First-principles data

1. PdRu3Ge2Si2 in Pm: SevenNet-l3i5 (machine-learned potential) Voigt–Reuss–Hill shear modulus 56.47 GPa, isotropic Young's modulus in the Voigt–Reuss–Hill (VRH) scheme 152.5 GPa
2. ordered Ga0.5Al0.5P in R3m: GFN1-xTB (tight binding) Voigt–Reuss–Hill shear modulus 38.45 GPa, isotropic Young's modulus in the Voigt–Reuss–Hill (VRH) scheme 97.28 GPa, elastic stiffness c11 127.9 GPa, elastic stiffness c12 44.11 GPa, elastic stiffness c13 35.45 GPa, elastic stiffness c33 134.9 GPa
3. Cd5S2SeTe2 in R3m: Stillinger-Weber (force field) Voigt–Reuss–Hill shear modulus 26.93 GPa, isotropic Young's modulus in the Voigt–Reuss–Hill (VRH) scheme 68.38 GPa, elastic stiffness c11 84.13 GPa, elastic stiffness c12 30.75 GPa, elastic stiffness c13 30.01 GPa, elastic stiffness c33 95.92 GPa
4. AlYSc2O6 in P-6m2: SevenNet-l3i5+D3(BJ) (machine-learned potential) Voigt–Reuss–Hill shear modulus 52.76 GPa, isotropic Young's modulus in the Voigt–Reuss–Hill (VRH) scheme 143.1 GPa, elastic stiffness c11 249.5 GPa, elastic stiffness c12 181.7 GPa, elastic stiffness c13 103.3 GPa, elastic stiffness c33 232.1 GPa